Computed values

Task: estimate the r2SCAN result for SiGe5Sb8 (Pm).
Answer: N(E) within ~0.4 eV of EF 0.343 states/eV per atom

Task: estimate the PBE result for Ti6GaBSb (P-6) (-1% uniaxial strain along [0001]).
Answer: N(E) within ~0.2 eV of EF 0.659 states/eV per atom, strain energy Es 0.944 meV atom⁻¹ and uniaxial normal stress (compression negative) -1.581 GPa

Q: What does PET-OMat-S+D3(BJ) (machine-learned potential) give for wurtzite InN?
A: The bulk modulus is 128 GPa.
Experimentally, it has a bulk modulus of 125.5 GPa (wurtzite, X-ray diffraction).

Task: estimate the PET-OMat-S (machine-learned potential) result for Sc2GaN3 (I4/mmm).
Answer: enthalpy of formation -1.28 eV atom⁻¹